First-principles data

Compound  Space group  Case  Functional  Remark  Result
clean Mo(110) surface  -  C atom (bonded to 3 F, and to Mo of the surface) of intact adsorbed CF3, areal coverage of 0.89 per square nanometer  r2SCAN ΔSCF on r2SCAN+rVV10 geometries  not checked against measurements  C 1s BE shift from C with 4 bonded H neighbors in CH4 vapor (WF of the adsorbate-free surface added) 3.55 eV; carbon 1s chemical shift (initial-state part, relative to carbon bonded to 4 H in CH4 vapour, after adding the work function of the surface without adsorbates) 7.00 eV; final-state (FS) term of the C 1s CLS (ref. C bound to 4 H in CH4 gas, adsorbate-free surface WF added) -3.45 eV
fluorinated m-HfO2 (001) slab, 7.6 bridging F/nm², then 5.7/nm² O each exchanged for 2 F  -  recoil ejection of HfF from the surface, collective outward surface-normal kick of HfF, 2 Hf-O and 5 Hf-F substrate bonds, Hf 1.61 Å below the highest atom, 1.06 nm² cell, 0 K  r2SCAN molecular dynamics  not checked against measurements  est. post-escape outward K.E. of HfF4 (recoil energy 7.906 eV) 0.79 eV; est. post-escape outward K.E. of HfF4 (recoil energy 8.428 eV) 1.68 eV; est. post-escape outward K.E. of HfF4 (recoil energy 10.88 eV) 4.69 eV; est. post-escape outward K.E. of HfF4 (recoil energy 18.13 eV) 10.89 eV; est. post-escape outward K.E. of HfF4 (recoil energy 30.21 eV) 20.39 eV
m-phase HfO2 (P21/c) containing aluminum at 6.25% and vanadium at 6.25% of all cations  -  fully relaxed Hf28Al2V2O64 supercell, one special quasi-random structure  HSE06 on r2SCAN+rVV10 geometries  not checked against measurements  calculated band gap (counting any defect levels) 3.3 eV
non-crystalline SiC hydrogenated to 42 at.% H (cell formula Si40C44H60)  -  reaction Si-H + CH3OH → Si-OCH3 + H2 of one molecule with one Si-H bond, at one 1.48 Å bond picked as typical, with the attacked Si bonded to 1 H and 3 C, and the leaving H to 1 Si, with the molecule beside it, before it reacts  r2SCAN+rVV10  the glass is a bond-switching model  attacked-Si Bader charge 2.72 e; Bader charge of the leaving hydrogen -0.67 e; net atomic charge of the molecule's O from Bader analysis -1.19 e; QTAIM charge of the transferred H atom 0.61 e
β-Si3N4(0001) functionalized with 6.0 NH2 and 6.0 NH per square nanometer  -  reaction N-H* + N-Ta(NMe2)4* → (N)2Ta(NMe2)3* + HNMe2 (later ligand exchange; following N-H* + Ta(NMe2)5 → N-Ta(NMe2)4* + HNMe2; the grafted Ta is bonded to one NH of the surface), periodic cell with a 1.50 nm² cross section  HSE06-D3(BJ)//r2SCAN+rVV10 with a ωB97M-V cluster correction  not checked against measurements; may be largely strain  reaction energy ΔE with the products at infinite separation 0.88 eV; surface reaction energy before desorption of the gaseous product 0.64 eV; energy of desorption of the volatile reaction product 0.24 eV
clean ZrN(100) surface  -  ordered monolayer of the thiol C18H38S (R-SH → RS* + ½ H2, R = octadecyl), molecular coverage 3.18 nm⁻², 1 per periodic cell  rev-vdW-DF2  this kind of calculation missed its lab check  coating thickness t (highest atom of the surface before coating to highest atom of the monolayer, H ignored) 14.7 Å
amorphous Ga-Zn-O with Ga:Zn = 1:5  -  Zn atom (with a share of the trapped electrons; neighbours O at 1.92 and 2.05 Å; nearest metal Zn at 2.41 Å; 1.84 Å from the defect) at an O vacancy holding one H (charge -1; as H on metal; the missing O was bonded to 4 Zn; nearest metals Zn at 1.6 Å, Zn at 1.8 Å, Zn at 1.8 Å, Zn at 2.5 Å and Zn at 3.4 Å)  r2SCAN ΔSCF  not checked against measurements; a learned potential made the glass; metals trap two of the electrons, and in HSE06 such forms are almost never as stable as charge +1; without the cell's charged background, about 0.2 eV higher per unit of positive charge  core-electron binding energy shift ΔCEBE of Zn 2p from the Zn mean in the defect-free film 0.18 eV
amorphous multicomponent oxide with In, Ga and Zn cations in a mole ratio of 3:2:1  -  O atom (bonded to 2 In and 2 Ga at 1.87 to 2.43 Å), no defects, quench #3  LAK on r2SCAN geometries  such values missed their lab check; a learned potential made the glass  ¹⁷O C_Q 2.53 MHz
ordered In0.25Al0.75P  P-43m, no. 215  antimony substitutional on phosphorus (Sb_P), atomically ordered alloy  HSE06  -  nearest-neighbour Sb–Al distance, charge state +1 2.61 Å; antimony displacement from the lattice site in the +1 charge state 0.10 Å; nearest-neighbour Sb–Al distance, charge state 0 2.58 Å; antimony displacement from the lattice site in the 0 charge state 0.01 Å
(10-10) face of AlN whose topmost Al atoms each carry one NH2 and whose topmost N atoms each carry one H  -  band of the symmetric Si-C stretch of CH3 bonded to Si (mixed with the Al-N stretch of NH bonded to Al and Si; Si-N stretch of NH bonded to Al and Si; the lower in wavenumber of 2 such; one mode per cell) at the reacting site after the step N-H* + SiMe3(NMe2) → N-SiMe3* + HNMe2, lateral cell size 0.9 nm²  PBEsol  the product may have lower forms  average bond length for the stretching mode 1.884 Å
amorphous In-Zn-O with In:Zn = 1:3  -  O atom (neighbours Zn at 1.91 Å (which has 3 O), Zn at 1.98 Å (4 O), Zn at 2.10 Å (4 O), In at 2.36 Å (5 O); 2.61 Å from the defect) at an O vacancy (charge 0; the missing O was bonded to 2 In and 2 Zn; nearest metals Zn at 1.8 Å, In at 2.2 Å, In at 2.2 Å, Zn at 2.4 Å and Zn at 3.1 Å), broadened by 1 eV, energy scale aligned to the experimental peak of ZnO  LAK with a full core hole on r2SCAN geometries  such values missed their lab check; a learned potential made the glass; it may ionize in a larger cell  O K-edge onset energy (σ = 0.25 Mb) 531.30 eV; absorption-weighted mean photon energy ⟨E⟩ at the O K edge from 528 to 548 eV 538.46 eV; O K-edge XAS peak position (1st of 3 peaks) 533.2 eV; O K-edge absorption peak energy (2nd of 3 peaks) 534.5 eV; O K-edge absorption peak energy (3rd of 3 peaks) 546.0 eV
rutile TiO2  -  rhodium substitutional on titanium (Rh_Ti), charge +2, spin 3/2, about C2 symmetry, nucleus: O with 3 Ti at 1.94 to 1.99 Å, 3.44 Å from the atom with the most spin, mean of 2 alike  DD-PBE0 on HSE06 geometries  the ground state is unsure; the sign means little, as η is near 1  ¹⁷O quadrupole coupling constant -1.27 MHz
t-Hf0.5Zr0.5O2:Er (P42/nmc) with 6.25% Er on the cation sublattice and 1.56% charge-compensating V_O on the O sublattice  -  epitaxially strained to the (001) plane of the polar phase at +2% biaxial strain, in its own lowest-energy orientation, single Hf15Zr15Er2O63 SQS  r2SCAN  the same calculation in r2SCAN+rVV10 missed its lab check; the tetragonal cell is distorted, and is tetragonal only on average  total energy difference with respect to the Pca2_1 ferroelectric film -32.1 meV per formula unit
intermediate of the gas-phase ligand exchange Ir(Me-amd)(CO)2 + SiH3N(CH3)2 → Ir(N(CH3)2)(CO)2 + SiH3N(C(CH3)(NCH3))(CH3)  -  singlet, with both the old and the new bonds; Me-amd: N,N'-dimethylacetamidinate  ωB97X-D3(BJ)  -  S_rel (298 K, 1 bar, separated reactants as zero) -242.0 J/(mol K); sum of Hirshfeld atomic charges Σq over the fragment from reactant 1 0.15 e
hydroxylated α-cristobalite SiO2(101) (single silanols, 4.9 OH/nm²)  -  reaction O-Zr(NEtMe)3* + N2H4 → O-Zr(NEtMe)2(NHNH2)* + HNEtMe (co-reactant's ligand exchange; following O-H* + Zr(NEtMe)4 → O-Zr(NEtMe)3* + HNEtMe; the grafted Zr is bonded to one O and one OH of the surface), periodic cell with a 1.63 nm² cross section  r2SCAN+rVV10  not checked against measurements; includes a rearrangement after desorption; other bonds change too  energy of desorption of the volatile reaction product -0.06 eV
alpha-Al2O3  R-3c, no. 167  complex of a zirconium substitutional on aluminum and a chlorine substitutional on oxygen (Zr_Al–Cl_O), charge +1, spin 1/2, about C1 symmetry, nucleus: O with 3 Al at 1.85 to 2.04 Å and 1 Zr at 2.20 Å, 2.2 Å from the atom with the most spin  r2SCAN on HSE06 geometries  in a test radical the isotropic part was over 25% off the all-electron value  ¹⁷O A_iso -6.57 MHz; ¹⁷O anisotropic HFCC A_aniso (A∥ = A_iso + 2A_aniso) -3.51 MHz
Pca2₁ ZrO2 with 6.25% La on cation sites, compensated by vacancies on 1.56% of O sites  -  (001) film, equibiaxial strain -1%, one SQS realization, cell contents Zr30La2O63  r2SCAN+rVV10  -  average polar anion displacement relative to the fluorite structure 0.284 Å
GaAs  -  complex of a selenium substitutional on arsenic and an oxygen substitutional on arsenic (Se_As–O_As), charge +1, spin 1/2, about Cs symmetry, nucleus: As with 4 Ga at 2.45 to 2.46 Å, 6.22 Å from the atom with the most spin, mean of 2 alike  DD-PBE0 on HSE06 geometries  this charge is never the stable one  atomic spin population (Voronoi partitioning) 0.019 electrons
amorphous multicomponent oxide with In, Ga and Zn cations in a mole ratio of 2:3:1  -  O atom (neighbours Ga at 1.84 Å (which has 4 O), Ga at 1.86 Å (4 O), Ga at 2.00 Å (4 O); 3.69 Å from the defect) at interstitial H (charge -1; as H on metal; nearest metals Ga at 1.7 Å, Zn at 1.8 Å, Ga at 2.7 Å, Ga at 3.1 Å and In at 3.2 Å)  r2SCAN ΔSCF  not checked against measurements; a learned potential made the glass; usually not the lowest form at this charge; without the cell's charged background, about 0.2 eV higher per unit of positive charge  core-electron binding energy shift ΔCEBE of O 1s from the O mean in the defect-free film 0.55 eV
LuSi  Cmcm, no. 63  complex of a vacancy on the lutetium sublattice and interstitial carbon (V_Lu–C_i), in a hole beside the vacant site  PBEsol  not checked against measurements; probably only metastable against splitting into two defects  E_f − E_f,min for C sites, Lu-rich limit bounded by zero native defect formation energy 6.04 eV; E_f − E_f,min for C sites, Si-rich limit bounded by zero native defect formation energy 1.43 eV; ΔE_f relative to the most stable C site (midpoint chemical potentials) 3.20 eV
clean RuO2(110) surface  -  ordered monolayer of the phosphonic acid C6H7O3P (R-PO(OH)2 → RPO3H* + H*, R = phenyl, H* on a surface anion), molecular coverage 2.55 nm⁻², 1 per periodic cell  r2SCAN+rVV10 on rev-vdW-DF2 geometries  not checked against measurements; r2SCAN+rVV10's magnetism here may be an artefact  bare-substrate work function 5.61 eV
wurtzite polymorph of ZnO with Se substituting for 8.33 of every 100 anions  -  stress: 0, cell: Zn48O44Se4, polarization reversal path: lowest found without constraints, formula units switched: 48  r2SCAN  not checked against measurements  switching barrier E_b 61.7 meV per formula unit
GaN  -  complex of a vacancy on the nitrogen sublattice and a germanium substitutional on gallium (V_N–Ge_Ga), charge +1, spin 1/2, about C3v symmetry, nucleus: N with 4 Ga at 1.94 to 1.95 Å, 4.93 Å from the atom with the most spin, mean of 3 alike  DD-PBE0 on HSE06 geometries  -  a_iso(¹⁴N) 15.2 MHz; axial part b of the ¹⁴N hyperfine interaction (A∥ = a_iso + 2b) 1.91 MHz; ¹⁴N nuclear quadrupole coupling constant 0.42 MHz; atomic spin population (Voronoi partitioning) 0.041 electrons
O vacancy in the interfacial region between an amorphous Al2O3 film and the SnO(001) substrate  -  3-coordinated site (all Al) in amorphous Al2O3, 4.9 Å away from interface 2  HSE06+D3(BJ)  one site in one model; a lower structure may be missing; this method missed its lab check  thermodynamic charge transition level ε(+2/0) referenced to the SnO valence band maximum 0.24 eV; trap depth below the SnO conduction band edge, +2/0 transition 0.00 eV; trap energy E_T − E_V for the +2/0 transition, with respect to the a-Al2O3 valence band 3.60 eV; E_C − E_t (+2/0, a-Al2O3) 1.83 eV